When Rb2O (antifluorite, Fm-3m) is measured, the formation enthalpy is -330 kJ/mol, or -1.14 eV/atom (298 K). We ran HSE06+D3 on Rb2O in R-3m and found that its formation enthalpy is -0.97 eV per atom.
We ran r2SCANh on AlVO4 in P3121 and found that its formation enthalpy is -2.84 eV per atom.
When Ra2CdO3 in Imm2 is calculated with r2SCAN+rVV10, the formation enthalpy is -2.15 eV per atom.
When SrZnGaO in P4/nmm is calculated with r2SCAN, the formation enthalpy is -1.39 eV per atom.
When Na3Y4AgSe4S4 in Cm is calculated with r2SCAN, the formation enthalpy is -1.91 eV per atom.
When Li2FeO3 in C2/m is calculated with r2SCAN+U, the formation enthalpy is -1.86 eV per atom.
We ran r2SCAN on Fe8Al2Si in C2/m and found that its formation enthalpy is -0.17 eV per atom.
When LaAuAl6 in P4/mmm is calculated with r2SCAN, the formation enthalpy is -0.42 eV per atom.
When Hg3Al2Sn6I16Cl8 in P-1 is calculated with HSE06+D3, the formation enthalpy is -0.77 eV per atom.
When ScCu4P2 in P42/mnm is calculated with LDA, the formation enthalpy is -0.57 eV per atom.
When Ac4O5S in P-3m1 is calculated with r2SCAN+rVV10, the formation enthalpy is -3.55 eV per atom.
We ran r2SCAN on Lu3Y4Pd4 in P4/mbm and found that its formation enthalpy is -0.64 eV per atom.
When Zr2InN in P63/mmc is calculated with r2SCAN, the formation enthalpy is -1.23 eV per atom.
When MgGa2Te4 in I-4 is calculated with r2SCAN+rVV10, the formation enthalpy is -0.57 eV per atom.
We ran r2SCAN+rVV10 on VO2(OH)·H2O in Pc and found that its formation enthalpy is -1.67 eV per atom.
We ran r2SCAN+U+rVV10 on PbTi2Si2O(PO4)6 in R-3 and found that its formation enthalpy is -2.57 eV per atom.